First-principles data

r²SCAN+rVV10 run on Sr2IrZn in R3m finished: N(EF) with SOC = 0.83 per eV per atom
r²SCAN+U shifted to the HSE06 gap run on FeScIrO6 in P-31c, #163 finished: long-wavelength refractive index = 3.03, electronic part of the relative permittivity (εel) = 9.17, RI at 589 nm = 4.25, long-wavelength refractive-index anisotropy = 0.025, birefringence value (Δn) at λ = 589 nm = 0.475, threshold energy for direct absorption of 1 per micrometer = 1.55 eV
r²SCAN+rVV10 run on Y6SnSb2Te3 in C2/m finished: electron occupation of the 4d subshell per yttrium atom = 2.1, normalized first moment of the occupied Y 4d projected density of states about EF = -3.11 eV, electron occupation of the 5s subshell per tin atom = 1.3, normalized first moment of the occupied Sn 5s projected density of states about EF = -7.58 eV, electron occupation of the 5p subshell per tin atom = 3.3, normalized first moment of the occupied Sn 5p projected density of states about EF = -1.90 eV
r2SCAN meta-GGA run on Ti4C2AsTe in P-6m2, #187 finished: electron occupation of the 4p subshell per arsenic atom = 3.8, normalized first moment of the occupied As 4p projected density of states about EF = -3.11 eV, electron occupation of the 5s subshell per tellurium atom = 1.7, normalized first moment of the occupied Te 5s projected density of states about EF = -12.65 eV, electron occupation of the 5p subshell per tellurium atom = 4.4, normalized first moment of the occupied Te 5p projected density of states about EF = -4.43 eV
r2SCAN meta-GGA run on Ba4MgIr3O12 in R-3m, #166 finished: plasma frequency ωp = 0.76 eV, root-mean-square Fermi velocity = 0.66 ×10⁵ m/s, figure of merit ρ0λ = 62.3 ×10⁻¹⁶ Ω m², plasma frequency along the direction where it is lowest = 0.68 eV, largest intraband plasma frequency = 0.79 eV, ρλ product along the best axis = 58.1 ×10⁻¹⁶ Ω m²
HSE06 hybrid DFT run on strontium metatantalate in C2/m, #12 finished: calculated min. direct gap = 5.80 eV, calculated Eg (with SOC) = 5.80 eV, calculated direct band gap with SOC = 5.80 eV [experiment: SrTa2O6 (orthorhombic, Pnma): band gap 4.4 eV]
r2SCAN meta-GGA run on Fe2Sn13 in P-1, #2 finished: magnetization M = 0.00 μ_B/atom
r2SCAN meta-GGA run on Ti5CoSn3 in P6_3/mcm, #193 finished: plasma frequency ωp = 2.56 eV, root-mean-square Fermi velocity = 2.37 ×10⁵ m/s, figure of merit ρ0λ = 19.0 ×10⁻¹⁶ Ω m², plasma frequency along the direction where it is lowest = 1.87 eV, largest intraband plasma frequency = 3.57 eV, ρλ product along the best axis = 10.4 ×10⁻¹⁶ Ω m²
r2SCAN meta-GGA run on HfNiIrZn in I-4m2, #119 finished: mean atoms-in-molecules (AIM) charge on Hf = 1.71 e, mean atoms-in-molecules (AIM) charge on Ni = -0.38 e, mean atoms-in-molecules (AIM) charge on Ir = -1.53 e, mean atoms-in-molecules (AIM) charge on Zn = 0.21 e
r²SCAN+U run on NaIn2UBr6 in R3, #146 finished: energy above the convex hull = 28 meV/atom, D_calc = 4.41 g cm⁻³
r2SCAN meta-GGA run on YAgAuSi2 in I-4m2, #119 finished: spectral reflectance R(λ) at 450 nm = 46 %, spectral reflectance R(λ) at 550 nm = 46 %, spectral reflectance R(λ) at 633 nm = 46 %, spectral reflectance R(λ) at 650 nm = 47 %
r2SCAN meta-GGA run on BaZnAm2O5 in I4/mcm, #140 finished: E_VBM − E_VBM(opposite spin) = 1.97 eV, energy of the other spin channel's band edge above the conduction band minimum = 2.40 eV